First-principles data

Formula & Method & n-type barrier height [eV] & experiment \\
\hline
Ti(0001)/SiO2(101) (α-cristobalite type) & r2SCAN+rVV10 with HSE06 band edges & 2.48 & Ti on SiO2 (amorphous): Schottky barrier for electrons = 2.7 eV (film, metal-SiO2-Si(100) tunnel diodes, oxide 2-4 nm, mean value, C-V curves) \\